Compound, Space group, Method, Result
Zn₆CuZr₂, "P3̄m1, trigonal", DFT (r2SCAN), bare plasma frequency ωpl 4.27 eV; rms band velocity at the Fermi level 4.71 ×10⁵ m/s; λ × ρ0 13.4 ×10⁻¹⁶ Ω m²; minimum plasma energy ħω_p 4.20 eV; max. plasma freq. 4.40 eV; resistivity scaling figure of merit ρλ for the best axis 12.4 ×10⁻¹⁶ Ω m²
Eu₂Sr₂BaCl₁₀, "I4/mmm, tetragonal", r²SCAN+rVV10, avg. Bader charge (Ba) 1.61 e; avg. Bader charge (Sr) 1.65 e; avg. Bader charge (Eu) 1.62 e; avg. Bader charge (Cl) -0.82 e
NiSiF₆, "P3̄1c, trigonal", hybrid DFT (HSE06), size of the largest magnetic moment inside any nickel atomic sphere 1.79 μB
BiNaK₂Br₆, "P2₁/c, monoclinic", r²SCAN+rVV10 shifted to the HSE06 gap, lowest photon energy with direct absorption coefficient α_dir ≥ 1 μm⁻¹ 4.32 eV; calculated absorption onset relative to the band gap 0.09 eV; lowest photon energy with direct absorption coefficient α_dir ≥ 10 μm⁻¹ 4.43 eV; α_direct at λ = 589 nm 0.00 per μm; ideal solar conversion efficiency of a 0.5 micron thick PV cell without phonon-assisted absorption 0.0 %